Simulation summary

intermetallic TaNb5W6 [Cm, #8] / GGA-PBE / avg. distance from Nb to its 8 NNs 2.814 Å / avg. distance from Ta to its 8 NNs 2.822 Å
intermetallic Ta10NbV [C2/m, #12] / r²SCAN / avg. distance from Nb to its 8 NNs 2.836 Å / avg. distance from V to its 8 NNs 2.806 Å
ordered NbPtS0.5Se3.5 [Pm, #6] / PBE+D3(BJ) / avg. distance from Nb to its 8 NNs 2.698 Å